First-principles data

LAK on r²SCAN geometries predicts that an In atom (bonded to 6 O; 3.39 Å from the defect) at an O vacancy holding one H (charge -1; as H on metal; the missing O was bonded to 2 Ga and 1 Zn; nearest metals Ga at 1.4 Å, Ga at 1.4 Å, Zn at 1.9 Å, Ga at 3.8 Å and In at 3.8 Å) in InGaZnO4 (amorphous, low density, 5.24 g/cm³) (remark: such values missed their lab check, which had only other elements; a learned potential made the glass; metals trap two of the electrons, and in HSE06 such forms are almost never as stable as charge +1) has a quadrupole coupling C_Q of ¹¹⁵In of -128 MHz.